LAK ΔSCF on r2SCAN geometries gives a metal with a share of the trapped electrons at an O vacancy holding one H (charge -1; with two electrons trapped on metals) in amorphous 4:1:1 indium-gallium-zinc oxide (remark: not checked against measurements; a learned potential made the glass; without the cell's charged background, about 0.2 eV higher per unit of positive charge; most sites may ionize in a larger cell; some sites aren't minima in HSE06; some sites include a lasting rearrangement of the glass; most sites are probably less stable than at charge +1) a core-level Ga 2p binding-energy shift (relative to its element's mean in the defect-free film, mean over 9 sites where that is Ga) of -0.43 eV, a core-level Ga 2p binding-energy shift (relative to its element's mean in the defect-free film, lowest of 9 sites where that is Ga) of -0.69 eV, a core-level Ga 2p binding-energy shift (relative to its element's mean in the defect-free film, highest of 9 sites where that is Ga) of -0.08 eV, a core-level In 3d binding-energy shift (relative to its element's mean in the defect-free film, mean over 33 sites where that is In) of -0.28 eV, a core-level In 3d binding-energy shift (relative to its element's mean in the defect-free film, lowest of 33 sites where that is In) of -0.82 eV and a core-level In 3d binding-energy shift (relative to its element's mean in the defect-free film, highest of 33 sites where that is In) of 0.27 eV.
HSE06 ΔSCF on r2SCAN geometries gives a Ga atom (neighbours O at 1.75, 1.81, 1.96 and 2.07 Å; nearest metal Ga at 3.02 Å; 2.22 Å from the defect) at an O vacancy (charge +2; the missing O was bonded to 2 Ga and 2 Zn; nearest metals Ga at 2.2 Å, Ga at 2.4 Å, Zn at 2.5 Å, Zn at 2.8 Å and Ga at 3.4 Å) in amorphous Ga-Zn oxide (Ga:Zn = 5:1) (remark: not checked against measurements; a learned potential made the glass; without the cell's charged background, about 0.2 eV higher per unit of positive charge) a core-level Ga 2p binding-energy shift (relative to its element's mean in the defect-free film) of 0.88 eV.
HSE06 ΔSCF on r2SCAN geometries predicts that a Ga atom (with a share of the trapped electrons; neighbours O at 1.90, 1.92 and 1.94 Å; nearest metal Zn at 2.35 Å; 1.39 Å from the defect) at an O vacancy with one H 4.1 Å away (charge -1; as H on metal; the missing O was bonded to 2 Ga and 1 Zn; the metals nearest to the vacant site are Zn at 1.3 Å, Ga at 1.4 Å, Ga at 2.5 Å, Ga at 3.3 Å and Ga at 3.7 Å) in amorphous GaZnO_x (Ga/Zn = 2/1) (remark: not checked against measurements; a learned potential made the glass; metals trap two of the electrons; includes a lasting rearrangement of the glass; without the cell's charged background, about 0.2 eV higher per unit of positive charge) has a core-level Ga 2p binding-energy shift (relative to its element's mean in the defect-free film) of -1.11 eV.
r2SCAN ΔSCF predicts that a Ga atom (with a share of the trapped electrons; neighbours O at 1.83, 1.90 and 1.91 Å; nearest metal Ga at 2.43 Å; 1.72 Å from the defect) at an O vacancy (charge 0; the missing O was bonded to 2 Ga and 1 Zn; nearest metals Ga at 1.2 Å, Ga at 1.7 Å, Zn at 2.7 Å, Ga at 3.1 Å and Zn at 3.3 Å) in amorphous GaZnO_x (Ga/Zn = 1/1) (remark: not checked against measurements; a learned potential made the glass) has a core-level Ga 2p binding-energy shift (relative to its element's mean in the defect-free film) of -0.33 eV.